Computed values

Q: What does GGA-PBEsol give for aluminum nitride (AlN) in P6_3mc (wurtzite, [0001] tension under constant 2 GPa hydrostatic tensile stress, other stress components relaxed, stress and strain relative to the hydrostatic state) (remark: not checked against measurements)?
A: The ideal tensile strength (ITS, first local maximum in true stress) is 38.6 GPa and the engineering tensile strain at peak stress is 15.8 %.